YGaAl2N4 [Pm], Ge substituting for Ga, 1 in 4 | DFT-PBEsol | substitution energy: 1.78 eV